DFT results

Compound & Case & Method & Remark & Thermochemical reaction threshold ΔE(0 K) [eV] \\
\hline
gas-phase dissociative electron attachment e⁻ + n-C3F7OCF=CF2 → CF2CFOCF2CF2 + CF3⁻ & parent molecule: perfluoro(propyl vinyl ether) & PBE0-D3(BJ)//ωB97X-D3(BJ) & not checked against measurements & 2.16 \\
gas-phase ion-pair formation e⁻ + Ru(EtCp)Et(CO)2 → Ru(EtCp)Et(CO)⁻ (rearranged) + CO⁺ + e⁻ & - & B2GP-PLYP-D3(BJ)//ωB97X-D3(BJ) & not checked against measurements & 15.03 \\